First-principles data

[DFT-r2SCAN] tetragonal Zr4PdSi (P4/mcc, #124), (221) surface plane: WF = 3.7 eV
[r²SCAN0] tetragonal Ag8Bi7TiF32 (I4/mmm, #139): volume per atom = 15 Å³/atom